Simulation summary

According to optB86b-vdW on r2SCAN geometries, interstitial Fe (Fe_i) in hafnium metal (#194) (remark: not checked against measurements) has a dissolution energy of Fe, referenced to bulk Fe of 1.42 eV.

According to optB86b-vdW on r2SCAN geometries, Ca on Pd's site in Pd2Si (P-62m) (the lowest of the inequivalent sites) (remark: not checked against measurements) has a solution energy of Ca relative to bulk Ca and bulk Pd of -0.11 eV.

At the r2SCAN+rVV10 level, one H2 molecule in As2Se3 glass (most stable location in one simulation box, center-to-nearest-atom distance in undisturbed glass: 3.15 Å, shortest contact: H···As 3.14 Å) (remark: not checked against measurements; a learned potential made the glass) shows an insertion energy (from the gas phase, negative when bound) of -0.11 eV and a solution-energy zero-point correction ΔE_ZPE of 0.06 eV.

At the RPBE on rescaled r2SCAN geometries level, interstitial B (B_i) in zirconium (#194) (preferred site, B with 6 Zr nearest neighbors, B2H6 as B source and H2 as by-product) (remark: the same calculation in r2SCAN missed its lab check on heats of solution) shows a heat of solution without zero-point correction of -0.44 eV and a ΔE_sol (with r2SCAN ZPE correction) of -0.77 eV.

At the PBEsol on r2SCAN geometries level, a Pd-on-Al substitution (PdAl) in AlMo3 (#223) (chemical potentials bounded by the elemental phases or spontaneous vacancy formation, competing compounds not considered) (remark: not checked against measurements) shows a heat of solution of bulk palladium at the Mo-rich limit of 0.27 eV and a heat of solution of bulk palladium at the Al-rich limit of 1.23 eV.

At the DD-PBE0 on r2SCAN geometries level, an Mo atom inserted into amorphous CaMgSi2O6 (charge q = +4, EF − E_VBM = Eg/2, mean of the per-cell minimum-energy sites) (remark: not checked against measurements; a learned potential made the glass) shows a solution energy relative to a free Mo atom of -4.22 eV.

At the RPBE on r2SCAN geometries level, an extra V atom in amorphous Ta50Si20N30 (relaxed from the largest voids, mean over sites) (remark: not checked against measurements; a learned potential made the glass; an estimate, as the glass settled further at some sites) shows an E_sol (ref. bulk V) of -0.35 eV.

At the RPBE on r2SCAN geometries level, a K-on-Si substitution (KSi) in moly disilicide (#139) (remark: not checked against measurements; may not be converged with the cell's size) shows a solution energy of K relative to bulk K and bulk Si of 6.71 eV.

According to optB86b-vdW on r2SCAN geometries, a Sn-on-Ta substitution (SnTa) in Ta4N5 (#87) (remark: not checked against measurements) has a solution energy of Sn relative to bulk Sn and bulk Ta of 5.40 eV.

At the HSE06 on r2SCAN geometries level, an La atom inserted into amorphous Al3O3N (charge q = +1, EF − E_VBM = Eg/2, mean of the per-cell minimum-energy sites) (remark: not checked against measurements; a learned potential made the glass) shows a solution energy relative to a free La atom of -4.72 eV.

According to optB86b-vdW on r2SCAN geometries, a Cd-on-Nb substitution (CdNb) in niobium trialuminide (#139) (chemical potentials bounded by the elemental phases or spontaneous vacancy formation, competing compounds not considered) (remark: not checked against measurements) has a heat of solution of bulk cadmium at the Nb-rich limit of 3.34 eV and a heat of solution of bulk cadmium at the Al-rich limit of 1.66 eV.

According to RPBE on r2SCAN geometries, a Na-on-Al substitution (NaAl) in AlOs (#221) (chemical potentials bounded by the elemental phases or spontaneous vacancy formation, competing compounds not considered) (remark: not checked against measurements) has a heat of solution of bulk sodium at the Os-rich limit of 4.00 eV and a heat of solution of bulk sodium at the Al-rich limit of 4.72 eV.

According to r²SCAN, an Y atom inserted into amorphous Ta3N5 (charge q = +3, EF − E_VBM = Eg/2, mean of the per-cell minimum-energy sites) (remark: not checked against measurements; a learned potential made the glass) has an E_sol (ref. bulk Y) of -6.22 eV and a solution energy relative to a free Y atom of -10.33 eV.

At the HSE06 on r2SCAN geometries level, an Rh atom inserted into amorphous Y2Si2O7 (charge q = -1, EF − E_VBM = Eg/2, mean of the per-cell minimum-energy sites) (remark: not checked against measurements; a learned potential made the glass) shows a solution energy relative to a free Rh atom of -1.03 eV.

At the optB86b-vdW on r2SCAN geometries level, a Cu-on-Si substitution (CuSi) in ruthenium monosilicide (#221) (remark: not checked against measurements; may not be converged with the cell's size) shows a solution energy of Cu relative to bulk Cu and bulk Si of 0.71 eV.

At the r²SCAN level, S at a vacancy trap on the Pt sublattice of platinum dialuminide (#225) (S coordination: 8 Al, incl. E_f(V_Pt) vs. elemental Pt, S source: H2S, H2 released) (remark: not checked against measurements) shows a heat of solution without zero-point correction of 1.47 eV and a dissolution energy including zero-point vibrational energy of 1.36 eV.

According to PBEsol on r2SCAN geometries, a Cd-on-Ti substitution (CdTi) in AlTi2C (#194) (remark: not checked against measurements) has a solution energy of Cd relative to bulk Cd and bulk Ti of 3.62 eV.

According to PBEsol on r2SCAN geometries, a Cd-on-Ni substitution (CdNi) in Al3Ni2 (#164) (chemical potentials bounded by the elemental phases or spontaneous vacancy formation, competing compounds not considered) (remark: not checked against measurements) has a heat of solution of bulk cadmium at the Ni-rich limit of 2.49 eV and a heat of solution of bulk cadmium at the Al-rich limit of 0.94 eV.

At the PBEsol on rescaled r2SCAN geometries level, P at a vacancy trap on the Ta sublattice of tantalum(III) nitride (#187) (P adjacent to 2 N, relative to the defect-free crystal and gas-phase P2, pure Ta as reservoir for the removed Ta) (remark: not checked against measurements) shows a heat of solution without zero-point correction of 3.64 eV and a ΔE_sol (with r2SCAN ZPE correction) of 3.66 eV.

According to r2SCAN+rVV10 on rescaled r2SCAN geometries, interstitial Br (Br_i) in AlIr (#221) (lowest-energy site, Br referenced to HBr with H2 as by-product) (remark: not checked against measurements; the real crystal is probably full of vacancies, unlike this ideal one; the small cell strains the interstitial, raising its energy) has a heat of solution without zero-point correction of 11.55 eV and a ΔE_sol (with r2SCAN ZPE correction) of 11.57 eV.

At the RPBE on rescaled r2SCAN geometries level, B at a vacancy trap on the Hf sublattice of hafnium(IV) carbide (#225) (B in a 4C shell, host C pushed off the lattice, vacancy formation included, α-rhombohedral B and pure Hf as reservoirs) (remark: not checked against measurements) shows a heat of solution without zero-point correction of 6.42 eV.

According to r²SCAN, La on Ti's site in TiB2 (P6/mmm) (remark: not checked against measurements; may not be converged with the cell's size) has a solution energy of La relative to bulk La and bulk Ti of 7.57 eV.

According to r²SCAN, Zr on Al's site in V2AlC (P63/mmc) (remark: not checked against measurements) has a solution energy of Zr relative to bulk Zr and bulk Al of 1.05 eV.

According to RPBE on rescaled r2SCAN geometries, C trapped at a vacancy of N in Ta4N3 (I4/mmm) (the lowest of the inequivalent N sites, C next to 6 Ta, including the vacancy's formation, C taken from diamond, removed N referred to the pure element) (remark: not checked against measurements) has a heat of solution without zero-point correction of 0.23 eV.

At the DD-PBE0 on r2SCAN geometries level, an Ni atom inserted into amorphous ZrSiO4 (charge q = +3, EF − E_VBM = Eg/2, mean of the per-cell minimum-energy sites) (remark: not checked against measurements; a learned potential made the glass; charge or spin leaves the guest in some cells; an electronic state is unsure; this method may prefer other sites) shows a solution energy relative to a free Ni atom of -2.01 eV.

At the RPBE on r2SCAN geometries level, Na on Si's site in NiSi2 (Fm-3m) (remark: not checked against measurements) shows a solution energy of Na relative to bulk Na and bulk Si of 1.27 eV.

According to r²SCAN, an Ni atom inserted into amorphous ZnSnO3 (charge q = +2, EF − E_VBM = Eg/2, mean of the per-cell minimum-energy sites) (remark: not checked against measurements; a learned potential made the glass) has an E_sol (ref. bulk Ni) of -1.40 eV and a solution energy relative to a free Ni atom of -5.99 eV.

According to PBEsol on rescaled r2SCAN geometries, H trapped at a vacancy of Ta in TiTaN2 (I41/amd) (H next to 1 N, one Ti atom moved from its own site to a site of Ta, including the vacancy's formation, H taken from H2 gas, removed Ta referred to the pure element) (remark: not checked against measurements; the real crystal is probably full of vacancies, unlike this ideal one) has a heat of solution without zero-point correction of 1.29 eV and a ΔE_sol (with r2SCAN ZPE correction) of 1.46 eV.

At the RPBE on r2SCAN geometries level, a substitutional Rh dopant (RhRu) in elemental ruthenium (#194) (remark: not checked against measurements) shows a dissolution energy of Rh, referenced to bulk Rh of -0.01 eV.

At the PBEsol on r2SCAN geometries level, V on Sc's site in ScAl (Pm-3m) (rich limits set by the pure elements or spontaneous vacancies, ignoring other compounds) (remark: not checked against measurements) shows a heat of solution of bulk vanadium at the Sc-rich limit of 1.54 eV and a heat of solution of bulk vanadium at the Al-rich limit of 0.61 eV.

At the PBE0-D3(BJ) on r2SCAN+rVV10 geometries level, one NH3 molecule in amorphous GeO2 (at one cell's lowest site, centred 2.35 Å from the nearest atom of the undisturbed glass, closest contact N to Ge 2.09 Å) (remark: not checked against measurements; a learned potential made the glass) shows an insertion energy (from the gas phase, negative when bound) of -1.10 eV.

According to r²SCAN, a Bi-on-Ta substitution (BiTa) in tantalum disilicide (#180) (chemical potentials bounded by the elemental phases or spontaneous vacancy formation, competing compounds not considered) (remark: not checked against measurements) has a heat of solution of bulk bismuth at the Ta-rich limit of 7.23 eV and a heat of solution of bulk bismuth at the Si-rich limit of 5.85 eV.